Calculated properties

Ba$_{2}$AgGa$_{3}$ (Fmmm, orthorhombic) | r2SCAN meta-GGA | ⟨q$_{Bader}$⟩(Ba) 1.24 e | ⟨q$_{Bader}$⟩(Ag) -0.69 e | ⟨q$_{Bader}$⟩(Ga) -0.60 e
Ti$_{5}$VCo$_{4}$ (P4/mmm, tetragonal) | r2SCAN meta-GGA | ⟨q$_{Bader}$⟩(Ti) 1.18 e | ⟨q$_{Bader}$⟩(V) -0.58 e | ⟨q$_{Bader}$⟩(Co) -1.33 e
MoO(PO$_{4}$) (P4/n, tetragonal) | r²SCAN+U+rVV10 | ⟨q$_{Bader}$⟩(Mo) 2.72 e | ⟨q$_{Bader}$⟩(P) 3.91 e | ⟨q$_{Bader}$⟩(O) -1.33 e
K(IF$_{5}$)$_{2}$(HF$_{2}$) (I4/mcm, tetragonal) | r2SCAN meta-GGA | ⟨q$_{Bader}$⟩(K) 0.93 e | ⟨q$_{Bader}$⟩(H) 0.74 e | ⟨q$_{Bader}$⟩(I) 3.22 e | ⟨q$_{Bader}$⟩(F) -0.68 e
PdInTiTe3 (P21/m) | r²SCAN+rVV10 | ⟨q$_{Bader}$⟩(Pd) -0.33 e | ⟨q$_{Bader}$⟩(In) 0.59 e | ⟨q$_{Bader}$⟩(Ti) 1.48 e | ⟨q$_{Bader}$⟩(Te) -0.58 e
TlFeOsO$_{6}$ (P312, trigonal) | r²SCAN+U | ⟨q$_{Bader}$⟩(Tl) 1.66 e | ⟨q$_{Bader}$⟩(Fe) 1.94 e | ⟨q$_{Bader}$⟩(Os) 2.58 e | ⟨q$_{Bader}$⟩(O) -1.03 e
Rh$_{5}$Pt$_{4}$Ga$_{4}$ (I4/m, tetragonal) | r2SCAN meta-GGA | ⟨q$_{Bader}$⟩(Rh) -0.24 e | ⟨q$_{Bader}$⟩(Pt) -0.50 e | ⟨q$_{Bader}$⟩(Ga) 0.81 e
Ta$_{3}$VMn$_{2}$ (P4/mmm, tetragonal) | r2SCAN meta-GGA | ⟨q$_{Bader}$⟩(Ta) 0.39 e | ⟨q$_{Bader}$⟩(V) 0.31 e | ⟨q$_{Bader}$⟩(Mn) -0.74 e